Calculated properties

amorphous InGaZnO4 of low density (5.53 g/cm³), O atom (bonded to 1 In, 1 Ga and 2 Zn; 3.21 Å from the defect) at an O vacancy (charge +2; the missing O was bonded to 2 In, 1 Ga and 1 Zn; nearest metals Ga at 2.2 Å, In at 2.3 Å, In at 2.6 Å, Zn at 3.7 Å and Zn at 3.7 Å); DFT (r2SCAN) (remark: such values missed their lab check; a learned potential made the glass; includes a lasting rearrangement of the glass); quadrupole coupling C_Q of ¹⁷O: -3.76 MHz; field-gradient asymmetry η: 0.83